Simulation summary

An H atom (neighbours In at 1.82 Å (which has 4 O); nearest O at 2.57 and 2.75 Å) at interstitial H (charge -1; as H on metal; nearest metals In at 1.8 Å, Ga at 2.7 Å, Zn at 2.9 Å, Ga at 2.9 Å and In at 2.9 Å) in InGaZnO4 quenched into the amorphous state at 3 K ps⁻¹ was studied in r2SCAN (remark: such values missed their lab check, which had only other elements; a learned potential made the glass; usually not the lowest form at this charge; includes a lasting rearrangement of the glass), where its C_Q (e²qQ/h) of ²H equals 0.044 MHz and its quadrupole asymmetry parameter η equals 0.15.